Simulation summary

activated complex of the insertion RhH(CO)4(g) + SiHCl(g) → Rh(SiH2Cl)(CO)4(g), via the spin-singlet route by ωB97X-D3(BJ) → bond-breaking Rh···H distance 1.96 angstrom, bond order (Mayer) of the Rh–H bond undergoing cleavage 0.29, forming Rh–Si bond length 2.70 angstrom, Mayer bond index for the forming Rh-Si bond 0.53, forming Si–H bond length 1.56 angstrom, Mayer bond index for the forming Si-H bond 0.64